Simulation summary

3C-SiC in F-43m, Ir on C's site, with the pure elements as reservoirs by rev-vdW-DF2 with HSE06 band edges (remark: not converged with the cell's size; not checked against measurements) => formation energy with the Fermi level at midgap 3.41 eV, most stable charge state with the Fermi level at midgap 1 e